Computed values

With HSE06 ΔSCF on r2SCAN+rVV10 geometries, we obtain for a surface O atom (bonded to H and Si, and to Hf of the adsorbate; donating an H bond to O; 0.9 Å below the adsorbate-free surface's top heavy atom) beside reacted Hf(NEtMe)4 (turned into C12H33HfN4 (with H from the slab, on O)) on a-SiO<sub>2</sub> (4.1 OH/nm²) (adsorbed at a surface density of 0.69 × 10¹⁴ per cm²) (remark: its lab check passed, but had no case like this; one small patch, and a learned potential made the glass; the surface is metastable, as it has a lower form; other products may be lower) a core-level O 1s binding energy (from the vacuum level of the adsorbate-free surface, calibrated to one measured line) of 537.96 eV and a core-level O 1s binding-energy shift (relative to the substrate's own line) of -0.21 eV. Calculations on a surface O atom (bonded to H and 2 Al, and to Zr of the adsorbate; level with the adsorbate-free surface's top heavy atom) beside the adsorbed product of the step O-H* + O-ZrCl3* → (O)2ZrCl2* + HCl (earlier: ZrCl4 binds at O-H and loses Cl as HCl) on α-Al<sub>2</sub>O<sub>3</sub> (0001) (hydroxylated, bridging OH: 15.3 nm⁻²) (adsorbed at a surface density of 0.73 × 10¹⁴ per cm²) with PBEsol ΔSCF on r2SCAN+rVV10 geometries (remark: its lab check passed, but had no case like this; the product may have lower forms) yield a core-level O 1s binding energy (from the vacuum level of the adsorbate-free surface, calibrated to one measured line) of 535.76 eV and a core-level O 1s binding-energy shift (relative to the substrate's own line) of 1.42 eV. With RPBE ΔSCF on r2SCAN+rVV10 geometries, we obtain for a surface O atom (bonded to 3 Ru, and to Mo of the adsorbate; 0.2 Å above the adsorbate-free surface's top heavy atom) beside reacted Mo(C6H6)2 (split into C6H6Mo (on O and Ru) and C6H6 (with no bond to the surface)) on Ru(0001), with a quarter layer of O in hcp hollows (2×2) (coverage 0.99 per nm²) (remark: its lab check passed, but had no case like this; other products may be lower) a core-level O 1s binding energy (from the Fermi level, calibrated to one measured line) of 530.80 eV. With PBEsol ΔSCF on r2SCAN+rVV10 geometries, we obtain for a surface O atom (bonded to 3 Mo, and to Si of the adsorbate; 0.2 Å above the adsorbate-free surface's top heavy atom; one of 2 alike) beside reacted trisilylamine (split into H6NSi3 (on Mo and O) and 3 × H (on Mo)) on Mo(110), with half a layer of O in threefold hollows (2×1) (coverage 0.89 per nm²) (remark: its lab check passed, but had no case like this; other products may be lower) a core-level O 1s binding energy (from the Fermi level, calibrated to one measured line) of 531.82 eV. Calculations on a surface O atom (bonded to 3 Hf, and to Mo of the adsorbate; 0.4 Å below the adsorbate-free surface's top heavy atom) beside reacted MoF6 (split into F5Mo (on Hf and O) and F (on Hf)) on bare m-HfO<sub>2</sub>(-111) surface (adsorbed at a surface density of 0.76 × 10¹⁴ per cm²) with PBEsol ΔSCF on r2SCAN+rVV10 geometries (remark: its lab check passed, but had no case like this; other products may be lower) yield a core-level O 1s binding energy (from the vacuum level of the adsorbate-free surface, calibrated to one measured line) of 535.84 eV and a core-level O 1s binding-energy shift (relative to the substrate's own line) of 0.19 eV. Calculations on a surface O atom (bonded to H and Ga, and to Zr of the adsorbate; 0.9 Å below the adsorbate-free surface's top heavy atom) beside intact adsorbed Zr(NMe2)4 on a-InGaZnO<sub>4</sub> (6.9 OH/nm²) (adsorbed at a surface density of 0.86 × 10¹⁴ per cm²) with HSE06 ΔSCF on r2SCAN+rVV10 geometries (remark: its lab check passed, but had no case like this; one small patch, and a learned potential made the glass; the surface is metastable, as it has a lower form; at best metastable, as a reacted form is lower) yield a core-level O 1s binding energy (from the vacuum level of the adsorbate-free surface, calibrated to one measured line) of 536.22 eV and a core-level O 1s binding-energy shift (relative to the substrate's own line) of 1.68 eV. With HSE06 ΔSCF, we obtain for the mean line of the regular O atoms inside the amorphous HfO2 in a stack of Ge(001)–HfO<sub>2</sub> interface (remark: one small model of the interface) a core-level O 1s binding energy (from the valence band maximum of Ge, calibrated to one measured line) of 529.29 eV. Calculations on an O atom (bonded to C and Hf, and to Cu of the surface; one of 2 alike) of intact adsorbed Hf(OMe)4 on adsorbate-free Cu (111) facet (adsorbed at a surface density of 1.14 × 10¹⁴ per cm²) with r2SCAN ΔSCF on r2SCAN+rVV10 geometries (remark: its lab check passed, but had no case like this) yield a core-level O 1s binding energy (from the Fermi level, calibrated to one measured line) of 531.07 eV.